Simulation summary

conversion of adsorbed Mo((CH3)3CN)2(N(CH3)2)2 into Mo(CH3C(CH2)(CH3)N)((CH3)3CN)(N(CH3)2)2 and an H atom, both adsorbed, on molybdenum (321) precovered by 7.8 O atoms per square nanometre (A = 1.67 nm²) was studied in RPBE//rev-vdW-DF2 (remark: the layer rearranges into a higher form than its reference, and a lower one may exist), where its transition-state energy relative to the gas-phase reactant equals 2.44 eV and its ΔETS relative to the clean surface (gas-phase reference for both) equals 2.59 eV. Within rev-vdW-DF2 on r2SCAN+rVV10 geometries, the reaction Si-CH3 + CH3OH → Si-OCH3 + CH4 of one molecule with one Si-CH3 bond in OSG (SiCOH) with one methyl group per three Si atoms (modeled as Si30C10O55H30) (single site chosen for a low-energy transition state: bond length 1.83 Å, Si under attack with 3 O and 1 C neighbors, departing C with 3 H and 1 Si neighbors and angles to the bond of 108°, 112° and 113°) (remark: the same calculation in r2SCAN+rVV10 missed its lab check on reaction energies; the glass is a bond-switching model) is found to have an energy of reaction (referenced to the free gas and pristine glass, with the byproduct desorbed to the gas phase, negative when favorable) of -1.20 eV. Within RPBE//r2SCAN+rVV10, the ligand transfer F* + SnCl4 → Cl* + SnFCl3, which hands Cl to a top Zr atom (originally bonded to 5 F and 3 O) on fluorinated monoclinic ZrO2(-111), with 18.0 F per nm² (1.33 nm² cell) (remark: not checked against measurements; the ligand ends on another atom; the starting site has a lower form; the surface is metastable, as it has a lower form) is found to have an E(separated products) − E(most strongly bound state found) of -0.37 eV. Within DFT-HSE06, C on Si's site next to C on Si's site in 3C-SiC (F-43m) (3C polytype, charge +1, spin 1/2, about Cs symmetry, nucleus: Si with 4 C at 1.87 to 1.90 Å, 1.9 Å from the atom with the most spin, mean of 2 alike) (remark: the isotropic part lacks core polarization) is found to have an isotropic hyperfine constant a(²⁹Si) of 31.9 MHz and an A_dip(²⁹Si) (A∥ = A_iso + 2A_dip) of 0.91 MHz. Within r2SCAN on HSE06 geometries, a Hf atom occupying a La lattice site adjacent to a F atom occupying an O lattice site (Hf(La)–F(O)) in A-lanthanum oxide (S = 1/2 center of charge -1 and roughly C1 symmetry, on the O site coordinated by 6 La at 2.73 Å on average) (remark: the cell is far too small for this state) is found to have a total spin population on the F atoms of 0.00 electrons, a total spin population on the Hf atoms of 0.00 electrons, a total spin population on the La atoms of 0.57 electrons and a total spin population on the O atoms of 0.43 electrons. Within r2SCAN+rVV10, the reaction Ge-O-H* + SiH3(NiPr2) → Ge-O-SiH3* + HNiPr2 (next cycle's ligand exchange; following O-H* + GeCl4 → O-GeCl3* + HCl and then O-GeCl3* + H2O → O-GeCl2(OH)* + HCl and then O-GeCl2(OH)* + H2O → O-GeCl(OH)2* + HCl and then O-GeCl(OH)2* + H2O → O-Ge(OH)3* + HCl; the grafted Ge is bonded to one O of the surface) on (101) surface of α-cristobalite SiO2 with 4.9 Q³ silanols per nm² (simulation cell of area 1.63 nm²) (remark: this method missed its lab check on barriers; a higher saddle may lie on the way; the saddle covers only a later part of the step; the saddle covers only part of the step) is found to have an activation barrier for the reverse reaction, starting from the adsorbed products of 0.45 eV. Mo-site Cl at the symmetric tilt grain boundary with (103) boundary plane and [010] tilt axis in C11b MoSi2 (one solute per 0.99 nm² of boundary area) was studied in RPBE (remark: not checked against measurements), where its min E_seg vs. substitutional solute in bulk MoSi2 (E_seg < 0: segregation favored) equals -0.88 eV. Within PW6B95-D3(BJ)//ωB97X-D3(BJ), the gas-phase abstraction Cu(P(CH3)3)(acac) + NH2 → Cu(CH3C(O)CHC(CH2)O)(P(CH3)3) + NH3 (acac: acetylacetonate) (remark: the same calculation in ωB97M-V missed its lab check on activation energies) is found to have an enthalpy of the doublet transition state relative to the separated reactants at 298 K of 17.7 kJ mol⁻¹. Within PBEsol at r2SCAN's lattice, an O atom occupying a N lattice site adjacent to a Be atom occupying an Al lattice site (O(N)–Be(Al)) in wurtzite aluminum nitride (P6_3mc, hexagonal) (charge 0, Cs symmetry, local vibrational mode: the only one, in a phonon gap) (remark: its lab check passed, but had no case like this) is found to have a harmonic frequency of 583 cm-1. Ga at a substitutional site adjacent to Au at a substitutional site (Ga(Si)–Au(Si)) in diamond cubic silicon (spin magnetic moments of 2 and 1 μB in charge states 0 and -1, respectively) was studied in DFT-r2SCAN (remark: the spin is unsure; such energies were too low in their lab check), where its vertical photoluminescence energy for electron capture at charge 0 equals 0.18 eV, its E_opt (vertical), electron photoionization to the conduction band from charge -1 equals 0.40 eV, its Eem for hole capture at q = -1 (vertical, if radiative) equals 0.38 eV and its vertical optical transition energy for hole ionization at q = 0 equals 0.59 eV. Within ωB97M-V/SMD//B3LYP-D4, the aqueous cleavage of the Si-O bond of Si(OH)3-OSi(OH)2F (a cluster model of SiO2) by OH⁻ (3 further explicit waters, etchant at 1 mol/L, associative path) (remark: this method missed its lab check) is found to have a ΔEel(separated reactants → reactant complex) of -127.8 kJ mol⁻¹, an electronic energy of TS1 (Si–O bond formation and 2 H transfers) relative to the separated reactants of -66.9 kJ mol⁻¹, a ΔE_elec of the intermediate (adduct) vs. separated reactants of -110.0 kJ mol⁻¹, a ΔE_elec of the Si–O bond-breaking transition state TS2 vs. separated reactants of -82.2 kJ mol⁻¹ and a relative electronic energy of the product complex (separated reactants set to zero) of -118.0 kJ mol⁻¹. Within r2SCAN with a full core hole, an O atom (neighbours In at 2.04 Å (which has 5 O), In at 2.10 Å (5 O), In at 2.11 Å (5 O), In at 2.44 Å (7 O)) in amorphous In-Ga-Zn oxide (In:Ga:Zn = 4:1:1) (defect-free, quenched sample 7, rearranged to a lower form, 1 eV broadening, energy scale calibrated to ZnO's measured peak) (remark: not checked against measurements; a learned potential made the glass) is found to have a σ_peak (O K-edge absorption, 1st of 3 peaks) of 1.11 Mb, an absolute height of the 2nd of 3 peaks in the oxygen K-edge absorption spectrum of 0.81 Mb and an O K-edge XANES peak cross-section (peak 3 of 3) of 0.34 Mb.